We ran r²SCAN on a Hf dopant on a Ti site in TiCuAl₄ intermetallic [I4/mmm] (1 in 4) and found that its density of states within about 0.4 eV of the Fermi level is 0.726 states/eV per atom.
When IrNiGe2Si2 [R-3m] is calculated with revTPSS, the density of states within about 0.4 eV of the Fermi level is 0.314 states/eV per atom.
We ran r²SCAN on a S dopant on a N site (site 1 of 5) in Hf₄Cr₃C₂N₅ [R3m] (6.67% S) (remark: doubtful: the cells may differ in a second way, such as a distortion that only some of them made, so their differences needn't come from the stated change) and found that its density of states within about 0.4 eV of the Fermi level is 0.302 states/eV per atom, its spin polarisation near the Fermi level is 30.29 %, its net spin moment of the cell is 24.12 μB and its largest spin moment on one atom is 2.612 μB.
When Y₃IrPdAgIn₃ [P3] is calculated with LDA, the density of states within about 0.4 eV of the Fermi level is 0.550 states/eV per atom.
We ran r2SCAN+D3(BJ)-ATM on Mg₂Rh intermetallic [Cmcm] and found that its density of states within about 0.4 eV of the Fermi level is 0.281 states/eV per atom.
We ran r²SCAN on an Al dopant on a Zn site (9-fold site) in platinum zinc germanide Pt₂Zn₃Ge₂ [P6₃/mmc] (1 in 18) and found that its density of states within about 0.4 eV of the Fermi level is 0.260 states/eV per atom.
When a Zr dopant on a Nb site (site 1 of 2) in TaNb₂WCo₁₂ intermetallic [P3m1] (1 in 6) is calculated with GGA-PBEsol, the density of states within about 0.4 eV of the Fermi level is 1.027 states/eV per atom.
When Sb substituting for As in InB2P2As [P3m1] (1 in 4) is calculated with LDA, the density of states within about 0.4 eV of the Fermi level is 0.167 states/eV per atom.
We ran HSE12s on a Nb dopant on a Ta site in TaIr₄Al₅ intermetallic [P4/mmm] (1 in 4) and found that its density of states within about 0.4 eV of the Fermi level is 0.179 states/eV per atom.
When Sc₃Ir₂CoSn₃ intermetallic [P6̄2m] is calculated with rev-vdW-DF2, the density of states within about 0.4 eV of the Fermi level is 0.596 states/eV per atom, the spin polarisation near the Fermi level is -7.15 % and the largest spin moment on one atom is 0.266 μB.
When W₂Mo₈Cr intermetallic [C2/m] is calculated with HSE, the density of states within about 0.4 eV of the Fermi level is 0.458 states/eV per atom.
When a Hf dopant on a Ta site (next to 2 Ta and 6 W) in Ta₃W₁₃ intermetallic [Amm2] (1 in 6) is calculated with GGA-PBEsol, the density of states within about 0.4 eV of the Fermi level is 0.399 states/eV per atom.